DFT results

Formula, Symmetry, Case, Method, Remark, Result
MgAl2O4 spinel, Fd-3m, "-4.5% uniaxial strain along [111], other dimensions held", DFT-r2SCAN, -, average nearest-neighbor distance 1.883 Å; shortest Mg nearest-neighbour distance 1.880 Å; maximum distance from Mg to its first-shell neighbors 1.911 Å
AgLiCdSiS4, I-4, -, MACE-MPA-0 (machine-learned potential), -, ΔH_f -0.72 eV/atom
SbO, P-3m1, -, r2SCAN+D3(BJ), -, DOS within ~0.4 eV of E_F 0.159 states/eV per atom
SrPbCu2O2S2, P3m1, -, HSEsol+SOC, -, theoretical band-gap energy 0.00 eV
RuPtO4, Cmmm, at 2 GPa, DFT-PBEsol, -, lowest zone-center optical phonon frequency (negative if imaginary) 77.65 cm⁻¹
Sc4As3Sb, Cmmm, -, DFT (LDA), -, DOS within ~0.2 eV of E_F 0.157 states/eV per atom
Y2SeS, R3m, -, DFT-HSE06, -, ΔH_f -2.12 eV/atom
Fr2LuAgBr6, Fm-3m, +0.75% uniaxial strain along [110], TASK, -, theoretical direct band gap 5.068 eV
YCuC2, Amm2, -, DFT-PBEsol, -, electron-phonon coupling strength λ 0.661; electron mean free path (EMFP) at room temperature 6.248 nm
TmLa2O4I, P4/mmm, -, DFT-HSE06, -, maximum local spin moment 1.976 μB
HfPtO4, I41md, -, MS-B86bl, -, ΔH_f -1.83 eV/atom
SrMg5, P6/mmm, -, DFT-HSE06, without LO-TO splitting, top zone-centre optical mode 278 cm⁻¹
Rh3In, P63/mmc, -, DFT-r2SCAN, -, bulk resistivity at room temperature 18.3 uOhm cm
V5Cr, Cmmm, -, DFT (LDA), -, DOS within ~0.4 eV of E_F 1.430 states/eV per atom
SnHfSi2O8, Cmm2, -, DFT-PBEsol, -, polycrystalline transverse sound velocity 4.429 km s⁻¹; Θ_D (elastic) 680.9 K
SrPt3P, P4mm, -, DFT (LDA), -, DOS within ~0.2 eV of E_F 0.550 states/eV per atom
Ta2Nb2Pt, Cm, -, PET-OMat-S (machine-learned potential), -, ΔH_f -0.26 eV/atom
MgHf2Zr, P4mm, -, DFT-r2SCAN, -, theoretical band-gap energy 0.00 eV
hcp platinum, -, -, DFT-HSE06, doubtful, DOS within ~0.2 eV of E_F 1.045 states/eV per atom
ordered HgSe0.625Te0.375, P3m1, -, AK13, -, theoretical band-gap energy 0.00 eV
LiNbO3-type ZnTiO3, R3c, -, DFT-r2SCAN, -, volume 10.3 Å^3/atom
Cd2SeTe, P3m1, -, r2SCAN+rVV10+SOC, -, volume 31.4 Å^3/atom
SrAuGe, P-6m2, -, DFT-PBEsol, -, volume 24.2 Å^3/atom
TaNiSi, F-43m, +2% biaxial strain in the (001) plane, DFT-PBEsol, without LO-TO splitting, top zone-centre optical mode 321 cm⁻¹